Calculated properties

* Cu12Sb3AsS16 in Amm2, (010) surface: r²SCAN work function 5.3 eV
* BaW4N5 in P4/mmm, (112) surface: r2SCAN+rVV10 work function 3.9 eV
* Ba3Ca3CuSb2 in P-62m, (10-10) surface: r²SCAN work function 2.0 eV
* Na5Ta12N20 in C2/m, (101) surface: r²SCAN work function 3.0 eV